{"compound": "stannite CuZn2InS4", "space_group": "I-42m", "system": "(100) surface, 10.8 Å film", "method": "LDA", "remark": "doubtful: it includes the strain energy of another functional's geometry", "surface energy σ [J m⁻²]": 1.21}
{"compound": "CuAu4", "space_group": "I4/m", "method": "PET-OMat-S (machine-learned potential)", "remark": "without LO-TO splitting", "highest Γ-point phonon frequency [cm-1]": 139}
{"compound": "RhCu7", "space_group": "Fm-3m", "system": "neutral Cu-on-Rh antisite, 32-atom cell, Rh-rich", "method": "TM", "remark": "doubtful: it includes the strain energy of another functional's geometry", "formation energy [eV]": -0.05}
{"compound": "Sn2GeS2Se4", "system": "bismuth incorporated on the tin sublattice in a sheet, 25% Bi", "method": "r²SCAN", "calculated HOMO-LUMO gap [eV]": 0.000, "calculated largest spacing between adjacent energy levels near the Fermi level [eV]": 0.211}
{"compound": "Tl2YRbCl6", "space_group": "R3", "system": "neutral interstitial copper atom, 30-atom cell", "method": "HSE", "calculated largest spacing between adjacent energy levels near the Fermi level [eV]": 3.372, "calculated HOMO-LUMO gap [eV]": 0.000}
{"compound": "ZrSn2S4Se2", "space_group": "C2/m", "system": "sheet, 2 layers", "method": "HSE06+D3", "IP [eV]": 6.87}
{"compound": "Fr3OI", "space_group": "P63/mmc", "method": "PET-MAD-S 1.6 (machine-learned potential)", "mean atomic volume [Å^3/atom]": 44.3}
{"compound": "SnZn2SiN4", "space_group": "Pmn21", "system": "germanium incorporated on the silicon sublattice, 1 in 4", "method": "r2SCAN+rVV10", "substitution energy E_sub [eV]": 2.50}
{"compound": "Heusler GaFe2Ti (1 1 0) surface", "system": "6.1 Å film", "method": "LDA", "surface energy σ [J m⁻²]": 2.70}
{"compound": "Ca2GaAl2", "space_group": "C2/m", "system": "(010) surface, 8.9 Å film", "method": "r²SCAN", "electron work function [eV]": 3.51}
{"compound": "HgCd4SeTe4 (1 0 0) surface", "space_group": "Imm2", "system": "9.1 Å film", "method": "r²SCAN", "IP [eV]": 5.56}
{"compound": "HfTi4Al2C3", "space_group": "R3m", "system": "Nb substituting for Hf, 1 in 4", "method": "WC", "remark": "doubtful: it includes the strain energy of another functional's geometry", "substitution energy E_sub [eV]": 0.02}